Simulation summary

Q: What does HSE06 on r2SCAN geometries give for an H atom (neighbours In at 1.85 Å (which has 5 O), In at 2.04 Å (5 O); nearest O at 2.44 and 2.69 Å) at an O vacancy holding one H (charge +1; as H on metal; the missing O was bonded to 3 In; nearest metals In at 1.9 Å, In at 2.2 Å, In at 2.3 Å, Ga at 2.9 Å and Ga at 3.5 Å) in a-InGaZnO4 cooled at a rate of 3 × 10¹² K/s (remark: such values missed their lab check, which had only other elements; a learned potential made the glass)?
A: The electric quadrupole coupling constant C_Q of the ²H nucleus is 0.060 MHz and the electric field gradient asymmetry parameter is 0.22.